the reaction SiCH2CHCH2* → CH2CHCH2* + Si* on Si-terminated CoSi2(111) / harmonic transition-state theory on r²SCAN+rVV10//rev-vdW-DF2 (remark: the same calculation in rev-vdW-DF2 missed its lab check on barriers) / log10 k_fwd (s⁻¹) at 200 °C 4.8 / log10 k_fwd (s⁻¹) at 300 °C 6.1 / log10 k_fwd (s⁻¹) at 400 °C 7.1 / log10 of the reverse rate constant in s⁻¹ at 300 °C, per site at unit coverages 7.5
gas-phase dissociative ionization e⁻ + PCl2(NEt2) → PCl(NEt2)⁺ + Cl + 2 e⁻ / ωB97M-V//ωB97X-D3(BJ) (remark: not checked against measurements) / thermodynamic energy threshold E_thr at 0 K 9.93 eV
SiH₄* → SiH₃* + H* on Si-terminated C54-TiSi₂(111) with 17.6 Ti/nm² preadsorbed, A = 1.36 nm² / rev-vdW-DF2 (remark: not checked against measurements; an adsorbed state may be short-lived; it may split as it lands; the program warned about an electronic state) / ΔE of reaction with adsorbates at infinite separation -2.53 eV
β-Si3N4(0001) with 6.0 OH and 6.0 NH per nm², reaction O-H* + Ru(tmm)(CO)3 → O-Ru(CO)3(tmm·H)* (Ru(tmm)(CO)3 = tricarbonyl(trimethylenemethane)ruthenium) at a full inhibitor layer of (dimethylamino)trimethylsilane (bound by SiMe3(NMe2) + H* → SiC3H9* + C2H7N; 2.0 per nm²), 1.50 nm² cell / ωB97M-V//r²SCAN+rVV10 (remark: not checked against measurements; the slab has a lower form) / ΔE_rxn (separated reactants → adsorbed products) 1.35 eV
Al4Ca (space group I4/mmm), Ca on Al's site paired with one Al vacancy / r²SCAN (remark: not checked against measurements) / migration volume ΔV_m along [001] 17.5 Å^3 / ν* (Vineyard), ∥ c 23 THz / absolute value of the imaginary vibrational frequency at the transition state for the jump along the c axis 2.1 THz
the gas-phase dissociative electron attachment e⁻ + AsCl2(OtBu) → AsCl(OtBu)⁻ + Cl / ωB97M-V//ωB97X-D3(BJ) (remark: not checked against measurements) / thermodynamic energy threshold E_thr at 0 K 1.94 eV
cubic Sc₂O₃, Cᵢ center / r²SCAN with HSE06 band edges (remark: a lower state may be missing; the host's gap may be too narrow) / (2+/+) level relative to the valence band maximum 3.02 eV / (2+/+) level's depth below the conduction band minimum 2.67 eV / (+/0) level relative to the valence band maximum 3.65 eV / (+/0) level's depth below the conduction band minimum 2.04 eV
otherwise unpassivated Si(001)-2×1 surface, band of the Sn-H stretch of SnH bonded to three Si (one mode per cell) at the reacting site before the step Cl* + H* → HCl(g) (at neighbouring atoms of two dimers in one row (Si-Cl and Sn-H)), simulation cell of 2.4 nm² / GGA-PBEsol (remark: not checked against measurements; rough, from few k-points) / total in-plane IR intensity per cell (both components added) 84 km/mol
gaseous CaH⁺, singlet, cation of: calcium monohydride / ωB97X-D3(BJ) / Hirshfeld partial charge on calcium 1.26 e / Hirshfeld partial charge on hydrogen -0.26 e
pristine W(110), pentanenitrile adsorbed, supercell area of 1.13 nm² / transition-state theory on rev-vdW-DF2//r²SCAN+rVV10 (remark: this method missed its lab check on desorption) / Arrhenius activation energy E_a,des for desorption of the intact molecule, T = 250 °C 3.65 eV / log10(k_des/s⁻¹) for molecular desorption at 150 °C -24.5 / log10(k_des/s⁻¹) for molecular desorption at 250 °C -16.2 / log10(k_des/s⁻¹) for molecular desorption at 350 °C -10.5 / log10(k_des/s⁻¹) for molecular desorption at 450 °C -6.5
diffusion of the Si vacancy along the (211) twin boundary in C11b WSi2 / RPBE (remark: not checked against measurements) / defect segregation energy with respect to bulk WSi₂ (negative = bound) -0.86 eV
gaseous Zn(dmae), name: (2-dimethylaminoethoxo)zinc / binary-encounter-Bethe (BEB) theory on Hartree-Fock orbitals with an ωB97M-V threshold (remark: not checked against measurements) / total ionisation cross section σ_ion for 8 eV electrons 0.236 Å² / total ionisation cross section σ_ion for 10 eV electrons 0.663 Å² / total ionisation cross section σ_ion for 12 eV electrons 1.29 Å² / total ionisation cross section σ_ion for 15 eV electrons 2.51 Å² / total ionisation cross section σ_ion for 20 eV electrons 5.50 Å² / total ionisation cross section σ_ion for 30 eV electrons 10.4 Å²